Calculated properties

According to r2SCAN+rVV10, the band of the antisymmetric deformation of CH3 bonded to N (3 modes per cell) at the reacting site before the step O-H* + (O)2Hf(C5H5)(NMe2)* → (O)3Hf(C5H5)* + HNMe2 (earlier: HfCp(NMe2)3 binds at O-H and loses NMe2 as HNMe2, then the grafted group loses NMe2 as HNMe2 to another O-H) on amorphous SiO2 with 4.1 OH per nm² (1.5 nm² cell) (remark: such values missed their lab check in r2SCAN+rVV10; one small patch, and a learned potential made the glass) has a harmonic wavenumber (intensity-weighted mean) of 1488 cm-1 and a harmonic wavenumber with D in place of H of 1067 cm-1.